First-principles data

Formula & Space group & Functional & Shortest distance from Ag to its first shell of neighbours [Å] & Longest distance from Ag to its first shell of neighbours [Å] \\
\hline
monoclinic Sn2NiCu4Ag & Pm, no. 6 & r²SCAN & 2.626 & 2.898 \\
monoclinic Ag2Au6Mn & C2/m, no. 12 & r²SCAN & 2.878 & 2.953 \\